crystal & space group & case & theory & remark & result \\
\hline
Mo(110) with 5.4 Cl per nm² on its terrace & - & etch step *MoOCl2 + *Cl → MoOCl3(g) (the Mo is an adatom, and takes Cl from the terrace), 1.12 nm² cell & rev-vdW-DF2//r2SCAN+rVV10 & not checked against measurements & reaction energy to the adsorbed product in its lowest form found -0.05 eV \\
reactant complex of the gas-phase protolysis Ni(acac)2 + HCl → Ni(acac)Cl + Hacac & - & triplet; Hacac: acetylacetone (enol), acac: acetylacetonate & ωB97X-D3(BJ) & a ground state's spin is unsure & relative entropy at 298 K and 1 bar (vs. separated reactants) -131.3 J/(mol K) \\
vacancy left by removing one Ir atom from the Ir/Si-terminated (010) surface of MnP-type IrSi & - & ideal cut & RPBE + transition-state theory with r2SCAN vibrations & the same calculation in r2SCAN missed its lab check on pure metals' adatoms; the perfect crystal would probably distort at 0 K; a lower path may exist; this ideal face wouldn't be stable in equilibrium; the crystal distorts easily, so it may depend on the cell & base-10 logarithm of the defect diffusion coefficient (cm²/s) parallel to [100] at 300 °C -11.0 \\
alpha-quartz SiO2 & P3221 & interstitial Zr, in the lowest form on its migration path & HSE06 & the supercell may bias an open shell's anisotropy; not checked against measurements & lowest eigenvalue of the elastic dipole tensor in charge state +2, with the Fermi level at the VBM (positive for lattice expansion) -0.7 eV; intermediate principal double-force moment of the defect (elastic dipole, positive = expansive), charge +2, Fermi level at the top of the valence band -0.5 eV; maximum principal elastic dipole, charge +2, E$_{F}$ − E$_{VBM}$ = 0 (positive for expansion) 5.7 eV \\
amorphous MoO$_{3}$ with 4.1 OH/nm² (model of the native oxide on Mo) & - & reaction butanal → butanal* (bound by its C and its O), 1.46 nm² cell & ωB97M-V//r2SCAN+rVV10 & r2SCAN+rVV10 missed its lab check on barriers; a lower path may exist; one patch of a glass that a learned potential made & activation barrier from the adsorbed state 1.12 eV; E$_{TS}$ − E(separated reactants) 0.13 eV \\
Ir(acac)(CO)2 adsorbed on Ir(111) precovered with 5.6 CO per nm² & - & 1.61 nm² cell, acac: acetylacetonate & rev-vdW-DF2 & this method missed its lab check on clean surfaces & adsorption energy E$_{ads}$ (negative = bound) -2.10 eV; adsorption energy difference from the bare surface (positive if weaker) 0.89 eV \\
4H-SiC & - & oxygen atom occupying a carbon lattice site next to a phosphorus atom occupying a silicon lattice site (OC–PSi), 4H polytype, charge +2, spin 1/2, on the hexagonal site of C and the quasi-cubic site of Si, about Cs symmetry, nucleus: P with 3 C at 1.78 to 1.79 Å, part of the defect and with the most spin & HSE06 & - & N↑ − N↓ in the atom's Voronoi cell 0.503 electrons; s-orbital spin population in the atom's PAW sphere 0.045 electrons; net p-electron spin within the atom's projector augmented-wave sphere 0.316 electrons; N$_{d}$↑ − N$_{d}$↓ in the atom's PAW sphere 0.002 electrons \\
the fcc Cu(111) / D019 Al3Y(0001) junction & - & listed from the bottom up, matched at 19:3 surface cells, strained by up to 0.5%, each crystal's close-packed rows turned from the last one's by 7° & r2SCAN & an idealized interface & interlayer separation at the Cu/Al$_{3}$Y interface, Cu underneath 2.21 Å; interfacial Cu-Al bond length (shortest), lower Cu and upper Al$_{3}$Y 2.42 Å; interfacial Cu-Y bond length (shortest), lower Cu and upper Al$_{3}$Y 2.71 Å \\
GeCl(OH)$_{2}$–OGeH$_{3}$ + H2O (aqueous Ge–O cleavage, GeO$_{2}$ cluster model) & - & 3 further explicit waters, in pure water, associative path & r2SCAN-D4/SMD//B3LYP-D4 & this method missed its lab check; the change with temperature is unreliable & log10 of the pseudo-first-order Eyring rate constant per bond in s⁻¹ at 80 °C in pure water 7.7; log10 of the pseudo-first-order Eyring rate constant per bond in s⁻¹ at 160 °C in pure water 7.1 \\
HfBr$_{3}$/HfN(100) with mixed Hf/N termination & - & - & detailed balance with unit sticking on r2SCAN+rVV10//rev-vdW-DF2 & the same calculation in rev-vdW-DF2 missed its lab check on binding energies & log10 of the desorption rate constant in s⁻¹ at 200 °C -31.5; log10 of the desorption rate constant in s⁻¹ at 300 °C -22.9; log10 of the desorption rate constant in s⁻¹ at 400 °C -16.8 \\
gas-phase dipolar dissociation e⁻ + FeI → Fe⁺ + I⁻ + e⁻ & - & - & r2SCAN-D4//ωB97X-D3(BJ) & not checked against measurements; a ground state's spin is unsure & 0 K thermochemical threshold energy 7.32 eV \\
initially bare Pd(110), after adsorbing 14.0 Cl per nm² & - & removal of one surface atom as PdCl2(g), 0.86 nm² cell & RPBE//r2SCAN+rVV10 & not checked against measurements; a rebuilt layer, which a real surface needn't reach; an upper bound; its electronic state is in doubt; r2SCAN+rVV10's magnetism here may be an artefact & energy cost of removal at the easiest site found, with any ligands abstracted from the surface 2.24 eV \\
clean TiN (100) facet & - & reaction MoO2Cl2 → MoO2Cl2* (between the inhibitors) at a full inhibitor layer of butyltrihydroxysilane (bound by Si(nBu)(OH)3 → SiC4H11O3* + ½ H2; 5.6 per nm²), less one molecule per cell,, 1.78 nm² cell, gas at 10 Pa & transition-state theory on r2SCAN+rVV10 & not checked against measurements; from a constrained structure, not a true saddle; the top may be a constrained point on the way into the layer; with estimated vibrations & log10 of the first-order pre-exponential factor for reaction of the adsorbed species in s⁻¹ at 400 °C 14.8; common logarithm of the forward reaction rate coefficient (per second, from the adsorbed state) at 400 °C 9.3 \\
rearranged form of amorphous Ta2O5 with OH, after adsorbing 4.7 HF per nm² & - & reaction HF(g) → HF(surface, split or whole), 1.27 nm² cell & HSE06//r2SCAN+rVV10 & not checked against measurements; a rebuilt layer, which a real surface needn't reach; one patch of a glass that a learned potential made & average reaction energy from zero to this coverage -1.05 eV; mean ΔE$_{rxn}$ from 3.1 nm⁻² up to this coverage -0.66 eV \\
a single Pt adatom on bare Ge(100), with buckled dimers (p(2×2)) & - & including any reaction with the surface & HSE06+D3(BJ)//r2SCAN+rVV10 & the same calculation in r2SCAN+rVV10 missed its lab check; an atom lies within the surface; it reacts with the surface, and a lower structure may well be missing & E$_{bind}$ vs. free atom (> 0 if bound) 4.89 eV \\
reaction [NiCl2]2(g) + 8 SiHCl3(g) → Ni2Si(s) + 7 SiCl4(g) + 4 H2(g) & - & - & ωB97M(2) with measured sublimation enthalpies and rev-vdW-DF2's formation energy of the solid & the same calculation in ωB97M-V missed its lab check & ΔH$_{rxn}$(298 K) -5.40 eV \\